Simulation summary

## tetragonal WNb2Rh3 [P4/mmm]
HSE06 results
formation energy: -0.43 eV per atom

## rhombohedral KLaSSe [R3m]
r2SCAN results
formation energy: -2.16 eV per atom

## MoPd8 [I4/mmm]
PET-OMat-S (machine-learned potential) results
elastic constant C44: 98.71 GPa
Poisson's ratio (Hill average): 0.324
longitudinal speed of sound in a polycrystal: 4.906 km/s
transverse speed of sound in a polycrystal: 2.502 km/s
elastic Debye temperature: 337.0 K

## La2ScInN [P4/mmm]
HISS results
calculated band gap: 0.00 eV

## rhombohedral Au2SnSb [R-3m], (11-20) plane strained biaxially by +1.5%
optB88-vdW results
density of states within about 0.2 eV of the Fermi level: 0.499 states/eV per atom
mean Fermi velocity: 9.405 10⁵ m/s
energy relative to the unstrained cell: 2.655 meV/atom
mean in-plane stress, positive in tension: 1.062 GPa

## cubic Ca3GaO [Pm-3m]
PET-OMAD-S (machine-learned potential) results
remark: without LO-TO splitting
highest zone-center phonon: 289 cm⁻¹

## orthorhombic Ca2SiO4 [Fddd]
HSE06 results
remark: without LO-TO splitting
highest zone-center phonon: 935 cm⁻¹

## tetragonal ordered InP0.25As0.75 [I-42m]
AK13 results
hole mass (harmonic mean over directions): 0.152 m_e